Simulation summary

| Formula | Symmetry | Method | Volume [Å³ per atom] |
|---|---|---|---|
| tetragonal ClNSn<sub>2</sub> | #115 | PET-OMat-S (machine-learned potential) | 22.2 |